{"compound": "Pt5Rh", "space_group": "C2/m, no. 12", "method": "r2SCAN+SOC", "electronic DOS in a window of about ±0.2 eV centered on the Fermi energy [states/eV per atom]": 1.684}
{"compound": "AlB2-type B2Zr", "space_group": "P6/mmm, no. 191", "system": "uniaxially strained by -1.6% along [1-100]", "method": "DFT (r2SCAN)", "electronic DOS in a window of about ±0.2 eV centered on the Fermi energy [states/eV per atom]": 0.093, "energy difference ΔE with respect to the unstrained lattice [meV per atom]": 4.613, "uniaxial stress (tension positive) [GPa]": -9.146}
{"compound": "Hf4N", "space_group": "Cmmm, no. 65", "system": "constrained to the Ti4N lattice", "method": "hybrid DFT (HSE06)", "electronic DOS in a window of about ±0.2 eV centered on the Fermi energy [states/eV per atom]": 0.291}
{"compound": "C3Ta2TiW", "space_group": "R3m, no. 160", "method": "SCAN", "electronic DOS in a window of about ±0.2 eV centered on the Fermi energy [states/eV per atom]": 0.450}
{"compound": "AuPtSrZn", "space_group": "R3m, no. 160", "method": "BEEF-vdW", "electronic DOS in a window of about ±0.2 eV centered on the Fermi energy [states/eV per atom]": 0.300, "Fermi velocity averaged over the Fermi surface [10⁵ m/s]": 6.855}
{"compound": "Ge2In2La", "space_group": "P-3m1, no. 164", "method": "DFT (LDA)", "electronic DOS in a window of about ±0.2 eV centered on the Fermi energy [states/eV per atom]": 0.416}
{"compound": "MoNTa", "space_group": "P4/nmm, no. 129", "system": "constrained to the ZrTaN lattice", "method": "DFT-PBEsol", "electronic DOS in a window of about ±0.2 eV centered on the Fermi energy [states/eV per atom]": 0.635, "unscreened plasma energy averaged over polarisation directions [eV]": 4.394, "bare in-plane plasma frequency ωp,ab [eV]": 4.641, "Drude plasma frequency for light polarized along c [eV]": 3.854, "orientation-averaged ρλ product [10⁻¹⁶ Ω m²]": 10.89, "resistivity–mean free path product in the basal plane [10⁻¹⁶ Ω m²]": 9.793}
{"compound": "Cd2PbPtSr", "space_group": "I4mm, no. 107", "system": "constrained to the SrMg2PtPb lattice", "method": "r2SCAN+SOC", "electronic DOS in a window of about ±0.2 eV centered on the Fermi energy [states/eV per atom]": 0.504}
{"compound": "CHfZr", "space_group": "P3m1, no. 156", "method": "DFT-PBEsol", "electronic DOS in a window of about ±0.2 eV centered on the Fermi energy [states/eV per atom]": 0.652, "Fermi velocity averaged over the Fermi surface [10⁵ m/s]": 3.071, "Voigt–Reuss–Hill shear modulus [GPa]": 61.38, "VRH Young's modulus [GPa]": 159.4, "elastic stiffness constant C11 [GPa]": 307.6, "elastic stiffness constant C12 [GPa]": 52.98}
{"compound": "MgZrFe4", "space_group": "F-43m", "method": "SCAN", "electronic DOS in a window of about ±0.2 eV centered on the Fermi energy [states/eV per atom]": 0.997, "spin polarization around the Fermi energy [%]": -62.37, "maximum atom-resolved spin moment [μB]": 2.388}
{"compound": "Al4NiPtRh2", "space_group": "R-3m, no. 166", "system": "applied [1-100]–[0001] shear of +4.5%", "method": "DFT-PBEsol", "electronic DOS in a window of about ±0.2 eV centered on the Fermi energy [states/eV per atom]": 0.496, "energy difference ΔE with respect to the unstrained lattice [meV per atom]": 0.716, "shear stress component [GPa]": 0.640}
{"compound": "MgPt6Pd", "space_group": "Fm-3m", "method": "WC", "remark": "doubtful", "electronic DOS in a window of about ±0.2 eV centered on the Fermi energy [states/eV per atom]": 1.016}
{"compound": "Sc2IrCu", "space_group": "Fm-3m", "system": "+2.4% biaxial strain in the (110) plane, other dimensions held", "method": "DFT-PBEsol", "electronic DOS in a window of about ±0.2 eV centered on the Fermi energy [states/eV per atom]": 0.619, "Fermi velocity averaged over the Fermi surface [10⁵ m/s]": 4.730, "energy difference ΔE with respect to the unstrained lattice [meV per atom]": 17.05, "mean in-plane normal stress in the tension-positive convention [GPa]": 6.580}
{"compound": "CN2Ta2Zr", "space_group": "P3m1, no. 156", "method": "DFT-PBEsol", "electronic DOS in a window of about ±0.2 eV centered on the Fermi energy [states/eV per atom]": 0.388, "Voigt–Reuss–Hill shear modulus [GPa]": 169.8, "VRH Young's modulus [GPa]": 431.5, "elastic stiffness constant C11 [GPa]": 528.3, "elastic stiffness constant C12 [GPa]": 178.3, "elastic stiffness constant C13 [GPa]": 234.6}
{"compound": "HfPb2", "space_group": "Cmcm, no. 63", "method": "DFT (LDA)", "electronic DOS in a window of about ±0.2 eV centered on the Fermi energy [states/eV per atom]": 0.390}
{"compound": "Co4HfSc", "space_group": "F-43m, no. 216", "method": "DFT (r2SCAN)", "electronic DOS in a window of about ±0.2 eV centered on the Fermi energy [states/eV per atom]": 1.060, "unscreened plasma energy averaged over polarisation directions [eV]": 3.250, "orientation-averaged ρλ product [10⁻¹⁶ Ω m²]": 11.13}
{"compound": "Cd2Sn2SSe2Te", "space_group": "Pmm2", "method": "DFT (r2SCAN)", "electronic DOS in a window of about ±0.2 eV centered on the Fermi energy [states/eV per atom]": 0.181}
{"compound": "CoGa3Ni2", "space_group": "P4/mmm, no. 123", "system": "at p = 8 GPa", "method": "hybrid DFT (HSE06)", "electronic DOS in a window of about ±0.2 eV centered on the Fermi energy [states/eV per atom]": 0.233}
{"compound": "GaRuSr2", "space_group": "R3m, no. 160", "system": "at p = 3 GPa", "method": "DFT-PBEsol", "electronic DOS in a window of about ±0.2 eV centered on the Fermi energy [states/eV per atom]": 0.852, "Fermi velocity averaged over the Fermi surface [10⁵ m/s]": 3.120}
{"compound": "Mo4W5", "space_group": "I4/mmm, no. 139", "method": "DFT (LDA)", "electronic DOS in a window of about ±0.2 eV centered on the Fermi energy [states/eV per atom]": 0.527}
{"compound": "Pd3Ge", "space_group": "Pm-3m", "method": "DFT-PBEsol", "electronic DOS in a window of about ±0.2 eV centered on the Fermi energy [states/eV per atom]": 0.295, "Fermi velocity averaged over the Fermi surface [10⁵ m/s]": 2.207}
{"compound": "Cu2HfIr", "space_group": "P4/mmm, no. 123", "method": "DFT (LDA)", "electronic DOS in a window of about ±0.2 eV centered on the Fermi energy [states/eV per atom]": 0.756, "Fermi velocity averaged over the Fermi surface [10⁵ m/s]": 3.463}
{"compound": "CuAl3", "space_group": "Pm-3n", "method": "WC", "electronic DOS in a window of about ±0.2 eV centered on the Fermi energy [states/eV per atom]": 0.395}
{"compound": "L12 FePd3", "space_group": "Pm-3m, no. 221", "method": "MVS", "electronic DOS in a window of about ±0.2 eV centered on the Fermi energy [states/eV per atom]": 0.516, "spin polarization around the Fermi energy [%]": -46.21, "maximum atom-resolved spin moment [μB]": 3.533, "observed": "ordered moment 3.1 μB (Cu3Au type, for Fe, atomically ordered, neutron diffraction)"}
{"compound": "Pd2PtSc", "space_group": "P4/mmm, no. 123", "system": "at p = 5 GPa", "method": "r2SCAN+SOC", "electronic DOS in a window of about ±0.2 eV centered on the Fermi energy [states/eV per atom]": 0.656, "Fermi velocity averaged over the Fermi surface [10⁵ m/s]": 3.886}
{"compound": "AlCuTe2", "space_group": "R3m, no. 160", "system": "uniaxially strained by +4.5% along [1-100]", "method": "r2SCAN+D3(BJ)", "electronic DOS in a window of about ±0.2 eV centered on the Fermi energy [states/eV per atom]": 0.083}
{"compound": "AuPbBi", "space_group": "P3m1", "system": "on the lattice of AuSnBi", "method": "hybrid DFT (HSE06)", "electronic DOS in a window of about ±0.2 eV centered on the Fermi energy [states/eV per atom]": 0.431, "Fermi velocity averaged over the Fermi surface [10⁵ m/s]": 11.08}
{"compound": "Al2CdGaZn", "space_group": "I4mm, no. 107", "method": "r2SCAN-L", "electronic DOS in a window of about ±0.2 eV centered on the Fermi energy [states/eV per atom]": 0.238}
{"compound": "Nb4C3N", "space_group": "Cmmm", "system": "on the lattice of Hf4C3N", "method": "DFT-PBEsol", "electronic DOS in a window of about ±0.2 eV centered on the Fermi energy [states/eV per atom]": 0.309}
{"compound": "AsGa2InN2", "space_group": "P3m1, no. 156", "system": "ε_biax = +3.6% in the (10-10) plane", "method": "HISS", "electronic DOS in a window of about ±0.2 eV centered on the Fermi energy [states/eV per atom]": 0.046, "energy difference ΔE with respect to the unstrained lattice [meV per atom]": 28.81, "mean in-plane normal stress in the tension-positive convention [GPa]": 7.814}
{"compound": "AgBaInZn", "space_group": "R3m, no. 160", "method": "r2SCAN+rVV10", "electronic DOS in a window of about ±0.2 eV centered on the Fermi energy [states/eV per atom]": 0.718, "Fermi velocity averaged over the Fermi surface [10⁵ m/s]": 4.066}
{"compound": "AlCuTi2", "space_group": "P4/mmm, no. 123", "system": "constrained to the Ti2AlAg lattice", "method": "hybrid DFT (HSE06)", "electronic DOS in a window of about ±0.2 eV centered on the Fermi energy [states/eV per atom]": 0.441, "spin polarization around the Fermi energy [%]": 16.98, "maximum atom-resolved spin moment [μB]": 0.883}